Computed values

Crystal	Space group	Method	Result	lab value
BiSe2	No. 12	optB86b-vdW	energy barrier for interlayer sliding 3.51 meV/Å²	-
La3AlC3	Pmma	r²SCAN	net magnetization 0.00 μB/atom	-
wadsleyite (Mg2SiO4)	Imma	r²SCAN	formation energy -3.04 eV per atom	formation enthalpy = -2142 kJ/mol, or -3.1715 eV/atom (β, 298 K)
ZrSe2	No. 166	r2SCAN+rVV10	density 4.90 g/cc; energy relative to competing phases 31 meV/atom; cohesive energy of the solid 5.33 eV per atom	ZrSe2 (P-3m1): density = 5.47 g/cm³, cohesive energy = 5.09 eV per atom (heats of formation)